Task: estimate the MACE-MPA-0 (machine-learned potential) result for PNi<sub>2</sub>GaO<sub>6</sub> (R3) (remark: without LO-TO splitting).
Answer: highest optical phonon frequency at Γ 754 1/cm

Q: What does PET-MAD-S 1.6 (machine-learned potential) give for In<sub>5</sub>Br<sub>4</sub>I (C2/m)?
A: The incompressibility is 17 GPa.

Task: estimate the HSE result for Li<sub>5</sub>NBr<sub>2</sub> (Immm) (+3% biaxial strain in the (001) plane, other dimensions held).
Answer: calculated band gap E<sub>g</sub> 3.15 eV

Task: estimate the HSE result for TaSnSi<sub>6</sub>C<sub>4</sub>Ge<sub>4</sub> (Amm2) (remark: doubtful: it includes the strain energy of another functional's geometry).
Answer: enthalpy of formation 0.37 eV per atom

Task: estimate the SG4 result for Sc2InAuSe4 (P2/m).
Answer: atomic volume 22.4 Å³ per atom

Task: estimate the PET-OMat-S (machine-learned potential) result for MnZnF<sub>4</sub> (Pnc2) (remark: not the ground state).
Answer: min. optical phonon freq. at Γ (imag. as negative) 94.78 1/cm

Task: estimate the PET-OMat-S (machine-learned potential) result for La6InGe2 (P-62m).
Answer: G<sub>Hill</sub> 16.03 GPa, Young's modulus E in the Hill approximation 42.81 GPa, elastic stiffness constant C<sub>11</sub> 63.85 GPa, elastic stiffness constant C<sub>12</sub> 40.09 GPa, elastic stiffness constant C<sub>13</sub> 30.73 GPa and elastic stiffness constant C<sub>33</sub> 60.80 GPa

Task: estimate the rev-vdW-DF2 result for NaHSe (P4/nmm) (remark: doubtful: two programs disagree under rev-vdW-DF2).
Answer: min. optical phonon freq. at Γ (imag. as negative) -57.86 1/cm

Task: estimate the r²SCAN result for BeCuSn<sub>2</sub>As<sub>4</sub> (I-4).
Answer: enthalpy of formation -0.13 eV per atom

Q: What does mBEEF give for CoRhAs<sub>2</sub> (Pmn2<sub>1</sub>)?
A: The enthalpy of formation is -0.45 eV per atom.

Q: What does DFT-LDA give for VZr<sub>2</sub>Pt<sub>2</sub>S<sub>10</sub> (P-3m1) (remark: doubtful: it includes the strain energy of another functional's geometry)?
A: The enthalpy of formation is -1.11 eV per atom.

Task: estimate the PET-OMat-S (machine-learned potential) result for LuCu2Si (Cmcm) (+2% biaxial strain in the (100) plane).
Answer: energy relative to the unstrained structure 5.783 meV/atom and half-trace of the in-plane stress tensor (compression negative) 2.914 GPa

Task: estimate the PET-OMat-S (machine-learned potential) result for WCoNi<sub>2</sub>Al<sub>4</sub> (P4/mmm) (remark: doubtful: it relaxed to a cell whose proportions differ from the given one's by over 8%).
Answer: elastic stiffness constant C<sub>44</sub> 112.7 GPa, isotropic Poisson ratio (VRH) 0.344, speed of sound (longitudinal, polycrystalline) 5.638 km s⁻¹, aggregate shear-wave velocity V<sub>S</sub> 2.747 km s⁻¹ and θ<sub>D</sub>^el 391.7 K

Task: estimate the HSE result for MoPd<sub>4</sub> (R-3m).
Answer: incompressibility 200 GPa

Task: estimate the PET-OMat-S (machine-learned potential) result for Nb11Cr (Cmmm).
Answer: atomic volume 17.8 Å³ per atom

Q: What does GW (G0W0@r2SCAN) give for SrLaScO4 (I4mm)?
A: The calculated band gap E<sub>g</sub> is 5.12 eV.

Q: What does r²SCAN give for CuNbS3 (C2/m)?
A: The mean radius of the first coordination shell around the sulfur site is 2.344 angstrom.

Q: What does mBJ give for Li<sub>4</sub>Sr<sub>4</sub>As<sub>3</sub>P (Pm) (at 3 GPa)?
A: The electron effective mass is 0.52 m_e.

Task: estimate the r²SCAN result for AlSnO<sub>3</sub> (P-31m).
Answer: elastic stiffness constant C<sub>13</sub> 58.10 GPa, elastic stiffness constant C<sub>33</sub> 172.2 GPa, elastic stiffness constant C<sub>44</sub> 24.83 GPa, isotropic Poisson ratio (VRH) 0.315, speed of sound (longitudinal, polycrystalline) 6.274 km s⁻¹ and aggregate shear-wave velocity V<sub>S</sub> 3.264 km s⁻¹

Q: What does r²SCAN give for Co<sub>3</sub>PtCu<sub>4</sub> (P2/m) (+1.6% biaxial strain in the (001) plane)?
A: The lattice constant a is 5.368 angstrom, the lattice parameter b is 2.663 angstrom, the lattice parameter c is 6.740 angstrom, the mass density is 10.79 g/cm3, the average distance from each atom to its closest neighbor is 2.483 angstrom and the shortest Pt–neighbor distance in the first coordination shell is 2.575 angstrom.

Task: estimate the HSE result for CuMoO<sub>4</sub> (C2/c) (remark: doubtful).
Answer: calculated band gap E<sub>g</sub> 2.45 eV

Q: What does r²SCAN give for Ba3CaIr2O8 (P-3m1)?
A: The enthalpy of formation is -1.94 eV per atom.

Task: estimate the GGA-PBEsol result for MgAl<sub>2</sub>PbO<sub>6</sub> (R3).
Answer: θ<sub>D</sub>^el 612.5 K

Q: What does HSE give for ZrTaNb (P3m1)?
A: The calculated band gap E<sub>g</sub> is 0.00 eV.